DFT results

A silicon-on-gallium substitution paired with a gallium vacancy (SiGa–VGa) in wurtzite GaN (space group P6₃mc) (most favourable atomic arrangement for each defect charge) was studied in DD-r²SCAN (remark: not checked against measurements), where its lowest principal value of the defect elastic dipole, q = -2, Fermi energy at the valence-band maximum (expansion positive) equals -5.4 eV, its middle of the three eigenvalues of the elastic dipole P, charge state q = -2, Fermi level pinned at the VBM, P > 0 for expansion equals -1.6 eV and its P_1 in the -2 charge state for E_F = E_v (elastic dipole principal values ordered P_1 ≥ P_2 ≥ P_3, positive for dilatation of the crystal) equals -1.6 eV.
A C atom (bonded to H, C and 2 Co, and to Ti of the surface) of intact adsorbed dicobalt hexacarbonyl tert-butylacetylene on clean C54 TiSi₂(001) surface (adsorbed at a surface density of 0.64 × 10¹⁴ per cm²) was studied in RPBE ΔSCF on r²SCAN+rVV10 geometries (remark: not checked against measurements; the thin slab distorts; the surface is metastable, as it has a lower form; partly dissociated, with a bond stretched by over 18%), where its core-level C 1s binding-energy shift (relative to C bonded to H, C and 2 Co in gaseous CCTBA, after adding the adsorbate-free surface's work function) equals -2.86 eV.
Within r2SCAN, N at the Σ11 (113)[1-10] symmetric tilt grain boundary in fcc Au (one solute atom per 0.71 nm²) (remark: only its sign was checked against measurements) is found to have a Rice-Wang change in work of separation per solute atom, solute at its most stable site on either fracture surface (negative if embrittling) of -0.77 eV and a change in ideal work of separation per area, solute in its most stable free-surface site on either side of -0.17 J m⁻².
Ir migration by the vacancy mechanism in NiAl (space group Pm-3m) (on Ni's site, paired with a vacancy of Ni, rich limits set by the pure elements or spontaneous vacancies, ignoring other compounds) was studied in optB86b-vdW on r²SCAN geometries (remark: the same calculation in r2SCAN missed its lab check; diffusion in real samples may be far faster), where its Ni-rich activation energy for diffusion via equilibrium vacancies equals 4.27 eV and its Al-rich activation energy for diffusion via equilibrium vacancies equals 3.21 eV.
Within LAK on r²SCAN geometries, an O atom (bonded to 1 In and 2 Ga; 2.85 Å from the defect) at interstitial H (charge -1; as H on metal; nearest metals Ga at 1.6 Å, Ga at 2.1 Å, In at 3.1 Å, Ga at 3.3 Å and Ga at 3.4 Å) in amorphous indium gallium zinc oxide with an atomic ratio of In:Ga:Zn = 1:4:1 (remark: such values missed their lab check; a learned potential made the glass; usually not the lowest form at this charge; includes a lasting rearrangement of the glass) is found to have a ¹⁷O quadrupole coupling constant (C_Q) of 4.88 MHz.
Within r²SCAN on HSE06 geometries, a molybdenum-on-aluminum substitution (MoAl) in corundum (Al₂O₃) (charge -1, spin 1, about C3 symmetry, nucleus: Al with 6 O at 1.88 to 2.00 Å, 2.53 Å from the atom with the most spin) (remark: the isotropic part lacks core polarization) is found to have an a_iso(²⁷Al) of -14.6 MHz and a ²⁷Al dipolar hyperfine coupling b (A_∥ = a_iso + 2b) of 0.13 MHz.
Within DD-PBE0 on HSE06 geometries, a nickel-on-aluminum substitution (NiAl) in wurtzite AlN (q = -2, S = 1/2, approximate Cs symmetry) is found to have a total spin-up minus spin-down population of the Al atoms of -0.01 electrons, a total spin-up minus spin-down population of the N atoms of 0.04 electrons and a total spin-up minus spin-down population of the Ni atoms of 0.97 electrons.
(Y_Hf, V_O) defect pair at the 180° domain wall parallel to (100) in the polar orthorhombic Pca2₁ phase of HfO₂ (reversed tetragonal distortion with in-register polar layers, q = +1, complex at (0, 0, 0) and (-0.25, -0.25, -0.25) of the nonpolar parent cell, 3-coordinated O site, 51 Å² of wall per defect) was studied in r²SCAN on r²SCAN+rVV10 geometries (remark: not checked against measurements; the defect changes its form as the wall passes; uncorrected for its images' field, which can attract the wall), where its abs(ΔE) between the two domains equals 0.739 eV.
Within rev-vdW-DF2, the elementary step Hf(NH₃)F* → Hf(NH₂)F* + H* at the Hf/N-terminated (100) surface of HfN (remark: the barrier may be too low, as DFT didn't follow the whole path) is found to have a length of the breaking N-H bond in the transition state of 1.27 Å, a magnitude of the imaginary frequency at the transition state in the rigid-slab approximation of 1109 cm⁻¹, a Q_ads^TS (Bader, net) of -0.14 e and a ZPVE correction to the forward barrier height of -0.16 eV.
adsorbed HCOOH → adsorbed HCOO + adsorbed H on Ru(101̄5) bearing 1.2 adsorbed chd per nm² (1.69 nm² cell, chd: 1,3-cyclohexadiene) was studied in RPBE//rev-vdW-DF2 (remark: the clean surface's cell may differ in width), where its transition-state energy relative to that on the clean surface, both referenced to the gas phase equals -0.02 eV.
Within r2SCAN, the Σ27 (115)[1-10] symmetric tilt grain boundary in bcc Ta (remark: this method missed its lab check; may depend on the cell's size) is found to have an interfacial energy of the grain boundary of 1.492 J m⁻² and an excess volume per unit area of 0.28 Å.
Within ωB97X-D3(BJ), the post-reaction complex for the gas-phase ligand metathesis TaH₂(CH₃)Cl₂ + AlH₃ → TaH₃Cl₂ + AlH₂(CH₃) (spin-zero state) is found to have a ΔS with respect to the free reactants at 298 K and 1 bar of -146.1 J/(mol K), a length of the extra tantalum-aluminum bond connecting the two reaction partners of 2.81 Å, a Mayer bond order (MBO) of the additional Ta–Al bond linking the reactants of 0.42, a length of the extra tantalum-hydrogen bond connecting the two reaction partners of 1.88 Å, a Mayer bond order (MBO) of the additional Ta–H bond linking the reactants of 0.52 and a Hirshfeld group charge Q of the atoms originating from the first reactant of -0.07 e.
The band of the N-H stretch of hydrogen-bonded NH2 bonded to Hf and Si (the lower in wavenumber of 2 such; one mode per cell) at the reacting site before the step N-H* + N-Hf(NH2)3* → (N)2Hf(NH2)2* + NH3 (earlier: HfCl4 binds at N-H and loses Cl as HCl, then NH3 replaces the grafted group's Cl with NH2, releasing HCl (three times)) on β-Si3N4(0001) with 6.0 NH2 and 6.0 NH per nm² (1.5 nm² cell) was studied in r²SCAN+rVV10 (remark: such values missed their lab check in r2SCAN+rVV10; rough for a hydrogen-bonded group), where its 0→1 transition wavenumber (Morse oscillator estimate) equals 3082 cm⁻¹.
Within r2SCAN, ZrO₂, polar orthorhombic Pca21 structure, O sublattice 3.12% vacant with no charge compensation ((111) film, biaxial strain of 0%, Zr₃₂O₆₂ cell, uniform switching where the spacer layers take over the polar role and vice versa) (remark: the same calculation in r2SCAN+rVV10 missed its lab check; real films switch at far lower fields) is found to have an intrinsic switching field from the maximum slope of the energy path, forward of 10.9 MV/cm and an intrinsic coercive field from max. dE/dP along the path, backward switching of 7.2 MV/cm.
A Zn atom (bonded to 3 O and 1 H; to 4 O without the defect; 1.97 Å from the defect) at an O vacancy holding one H (charge -1; as H on metal; the missing O was bonded to 1 Ga and 3 Zn; nearest metals Ga at 1.8 Å, Zn at 2.0 Å, Zn at 2.0 Å, Zn at 2.6 Å and In at 3.3 Å) in amorphous indium gallium zinc oxide with an atomic ratio of In:Ga:Zn = 1:3:6 was studied in HSE06 on r²SCAN geometries (remark: such values missed their lab check; a learned potential made the glass; it may ionize in a larger cell; metals trap two of the electrons, and in HSE06 such forms are almost never as stable as charge +1), where its ⁶⁷Zn quadrupole coupling C_Q (eQV_zz/h) equals 47.9 MHz.
the SiH₂CH₃ adsorbate on a tetragonal MoSi₂(112) slab with Si termination and a pre-existing Si adlayer of 16.9 atoms/nm² (in-plane cell area 1.24 nm²) was studied in rev-vdW-DF2 (remark: the surface itself rearranges; the layer rearranges into a lower form than its reference), where its net QTAIM charge on the adsorbate equals 0.13 e, its adsorbate-induced work function change equals -0.15 eV and its highest harmonic wavenumber of the adsorbate equals 3016 cm⁻¹.